Q: What does PET-OMAD-S (machine-learned potential) give for titanium-site molybdenum (Mo_Ti) in hexagonal Ge2 P1 Ti3 Zr3 [P-62m, #189] (1 in every 9 substituted)?
A: The ΔE_sub is 0.67 eV.

Q: What does LDA give for trigonal O8 Si1 Ti3 [P3m1, #156] (remark: doubtful: it includes the strain energy of another functional's geometry)?
A: The formation energy per atom is -3.21 eV per atom.

Task: estimate the HSE06+D3 result for a 2D form of monoclinic B1 Bi1 Ca1 S4 [C2/m, #12] (1-layer-thick film).
Answer: cleavage energy E_cl 0.28 J/m2

Q: What does AM05 give for zirconium-site tantalum (Ta_Zr) (16-fold site) in monoclinic Al2 Cu1 Zr1 [C2/m, #12] (1 in every 9 substituted)?
A: The density of states within about 0.4 eV of the Fermi energy is 0.306 states/eV per atom.

Q: What does PBEsol give for a (11-20) slab of rhombohedral cesium dibromoiodide [R-3m, #166] (thickness t = 12.8 Å)?
A: The CBM depth below vacuum is 4.00 eV.

Task: estimate the r²SCAN result for a neutral Zn vacancy (site 1 of 2) in Hg2Zn2Se3Te [R3m] (32-atom cell, from the pure elements) (remark: doubtful).
Answer: energy of formation 2.52 eV

Task: estimate the PBEsol result for trigonal Co1 Fe4 Mn1 [P3m1, #156].
Answer: atomic volume 9.9 A^3/atom

Q: What does PBEsol give for silicon-site gallium (Ga_Si) in monoclinic Ca1 O7 Si2 Zr1 [C2, #5] (1 in every 6 substituted)?
A: The ΔE_sub is 5.61 eV.

Q: What does r²SCAN give for the (11-20) surface of CoPt3 [R-3m] (6.8 Å film)?
A: The net magnetic moment μ is 0.80 μB/atom.

Task: estimate the AM05 result for Hg substituting for Cd in Cd3Zn4Se7 [R3] (1 in 6) (remark: doubtful: it includes the strain energy of another functional's geometry).
Answer: ΔE_sub 0.73 eV

Q: What does HSE06 give for a (001) slab of tetragonal C1 N4 Nb1 Ti4 [I4/mmm, #139] (thickness t = 10.6 Å)?
A: The density of states within about 0.2 eV of the Fermi energy is 0.334 states/eV per atom.

Task: estimate the HSE06 result for aluminum-site germanium (Ge_Al) in tetragonal Ag1 Al2 Cu1 S4 [I-42m, #121] (1 in every 8 substituted) (remark: doubtful).
Answer: computed maximum bandgap in the neighbourhood of the Fermi energy 0.463 eV, total magnetic moment per cell 0.500 μ_B and highest spin magnetic moment among all atomic sites 0.096 μ_B

Task: estimate the HSE06 result for a neutral silicon-on-germanium antisite defect (Si_Ge) in orthorhombic ordered Ge0.125Si0.875 [Pmn21, #31] (32-atom supercell).
Answer: computed maximum bandgap in the neighbourhood of the Fermi energy 1.144 eV and computed E_LUMO − E_HOMO 1.144 eV

Task: estimate the PBEsol result for a neutral Hf vacancy in Hf3Zr3IrSb2 [P31m] (27-atom cell, from the pure elements).
Answer: energy of formation 2.78 eV

Q: What does HISS give for tantalum-site manganese (Mn_Ta) in M-type lutetium tantalate (1 in every 4 substituted)?
A: The computed maximum bandgap in the neighbourhood of the Fermi energy is 3.449 eV, the computed E_LUMO − E_HOMO is 3.449 eV, the total magnetic moment per cell is 2 μ_B and the highest spin magnetic moment among all atomic sites is 1.890 μ_B.

Q: What does LDA give for monoclinic N2 Se2 Sr5 [C2/m, #12] (remark: doubtful: it includes the strain energy of another functional's geometry)?
A: The formation energy per atom is -1.33 eV per atom.

Task: estimate the SCAN result for triclinic Ac2 Mn1 O2 Se2 [P-1, #2].
Answer: highest spin magnetic moment among all atomic sites 4.423 μ_B

Task: estimate the r²SCAN result for Li2PbGeSe4 [I-42m].
Answer: m_h* (harmonic average over directions) 0.580 m₀

Task: estimate the r2SCAN+D4 result for a neutral selenium-on-bismuth antisite defect (Se_Bi) in rhombohedral Bi2 Po2 Se1 [R-3m, #166] (35 atoms per supercell, pure elements as reference) (remark: doubtful: it includes the strain energy of another functional's geometry).
Answer: energy of formation 1.51 eV

Task: estimate the rev-vdW-DF2 result for a (001) thin film of Mg1 N2 Zr1 (~11 Å slab cut parallel to the {11-20} planes of the hexagonal parent structure).
Answer: ionization potential 3.90 eV

Q: What does r²SCAN give for a (001) slab of orthorhombic Sb1 Sc2 Se1 [Pnma, #62] (thickness t = 13.4 Å)?
A: The work function Φ is 2.38 eV.

Task: estimate the r²SCAN result for aluminum-site palladium (Pd_Al) in A15 triniobium aluminide (1 in every 16 substituted).
Answer: ΔE_sub -0.12 eV

Q: What does r²SCAN give for rhombohedral O2 Sn1 V1 [R-3m, #166]?
A: The unit-cell edge length a is 3.068 Å, the c-axis length is 19.88 Å, the mass density is 6.198 g cm⁻³, the avg. NN distance r_NN is 2.106 Å and the minimum interatomic distance is 2.043 Å.

Q: What does PET-OMat-S (machine-learned potential) give for the neutral nickel vacancy (V_Ni) in hexagonal Ni2 Pt3 Y1 [P6/mmm, #191] (36 atoms per supercell, pure elements as reference)?
A: The energy of formation is 0.77 eV.

Task: estimate the optB88-vdW result for indium-site thallium (Tl_In) in cubic In1 Pd1 Pt1 Sc1 [F-43m, #216] (1 in every 8 substituted).
Answer: density of states within about 0.4 eV of the Fermi energy 0.503 states/eV per atom

Task: estimate the SCAN+rVV10 result for bromine-site tellurium (Te_Br) (4-fold site) in orthorhombic Br4 Fe1 Na2 [Cmmm, #65] (1 in every 16 substituted).
Answer: total magnetic moment per cell 17 μ_B and highest spin magnetic moment among all atomic sites 3.678 μ_B

Task: estimate the vdW-DF3-opt2 result for a (311) slab of L12 AuCu3 [Pm-3m, #221] (thickness t = 6.7 Å) (remark: doubtful: it includes the strain energy of another functional's geometry).
Answer: surface energy γ 1.69 J/m2

Q: What does HSE06 give for Pd substituting for Pt in V7Pt [Im-3m] (1 in 4)?
A: The density of states within about 0.4 eV of the Fermi energy is 0.793 states/eV per atom.

Q: What does PBEsol give for tetragonal Mn1 Ru1 Sc1 Si2 [I-4m2, #119]?
A: The bulk modulus B is 163 GPa.

Q: What does r2SCAN+D3(BJ)-ATM give for the neutral palladium vacancy (V_Pd) (11-fold site) in tetragonal Ag1 Pd7 Se2 [I4/mmm, #139] (30-atom supercell)?
A: The density of states within about 0.4 eV of the Fermi energy is 0.629 states/eV per atom.

Task: estimate the HSE06 result for a (101) slab of tetragonal Mo1 N1 Ta1 [P4/nmm, #129] (thickness t = 11.4 Å).
Answer: computed band gap 0.00 eV

Task: estimate the PBEsol result for vanadium-site titanium (Ti_V) in cubic Co1 Mo1 V2 [Fm-3m, #225] (1 in every 16 substituted).
Answer: density of states within about 0.4 eV of the Fermi energy 1.066 states/eV per atom, spin polarisation in the vicinity of the Fermi level 20.46 % and highest spin magnetic moment among all atomic sites 0.765 μ_B